| Formula | Space group | Theory | Result |
|---|---|---|---|
| ZrTi2Ni2Pd2As4 | Pm | r²SCAN | bulk resistivity times mean free path along the axis where the product is largest 149 ×10⁻¹⁶ Ω m² |
| C19H15FO2 | P-1 | r2SCAN+SOC | valence-band spin splitting 0.00 meV; α (VB spin splitting) 0.00 eV Å; spin splitting of the conduction band 0.00 meV; conduction-band spin-splitting coefficient α 0.00 eV Å |
| ZrNbRu2Si2 | Pm | r²SCAN | Ru–Si nearest-neighbor distance 2.41 Å; Nb–Si nearest-neighbor distance 2.66 Å; Zr–Si nearest-neighbor distance 2.73 Å |
| Cs6Au3Br2Cl | C2/m | r2SCAN+rVV10 | cell volume per atom 45 Å^3/atom |
| Sm5Ru2O12 | C2/m | r²SCAN | cell volume per atom 14 Å^3/atom |
| ZnZr4S8 | R-3m | r²SCAN | occupation n_3d per Zn atom 10; occupied Zn 3d band center relative to the Fermi level -7.83 eV; occupation n_4d per Zr atom 2.7; occupation n_3p per S atom 4.7; occupied S 3p band center relative to the Fermi level -3.87 eV |
| LaRh2Cu4 | I4/mmm | r²SCAN | d ln M/d ln V 1.49; modulus of hydrostatic compression 142 GPa |
| Ni4Pt4Cu5 | I4/m | r²SCAN | formation energy from the elements -0.1 eV atom⁻¹ |
| CsBaAsSe4 | P21/m | r2SCAN+rVV10 | occupation n_4p per As atom 2.9; occupation n_4p per Se atom 4.8; centroid of the occupied Se 4p PDOS (E_VBM = 0) -1.66 eV |
| Na2BaSnTe4 | I-42m | HSE | calculated band gap Eg 1.1 eV |
| CrNbI6 | Cm | r2SCAN+U+rVV10 | electron effective mass m* 2.70 mₑ |
| CrPaCl6 | C2/m | HSE | calculated minimum direct band gap 2.81 eV |